Simulation summary

When Al12Ga24N36:Hg is calculated with HSE06 momentum matrix elements and transition energies, the electron radiative capture coefficient is 0.600 10⁻¹³ cm³/s.
We ran HSE06 momentum matrix elements and transition energies on GaN:Be and found that its electron radiative capture coefficient is 0.484 10⁻¹³ cm³/s.